Simulation summary

[r²SCAN] Y2ScMgN (space group P4/mmm): real part of the dielectric function at 633 nm = 5.9, Im(ε) at 633 nm = 15
[r²SCAN+U] SrNi(SO4)2 (space group R-3): hole effective mass in the ab plane = 2.3 m_0
[HSE] BaCeCrO6Sr (space group P1): largest sphere-integrated Cr moment magnitude = 1.68 μB
[r²SCAN] titanium platinum carbide (Ti3PtC2) (space group P63/mmc): optical absorption per unit volume of a small spherical particle in water between 400 and 700 nm = 13 μm²/μm³, optical absorption per unit volume of a small spherical particle in water between 700 and 1350 nm = 5.3 μm²/μm³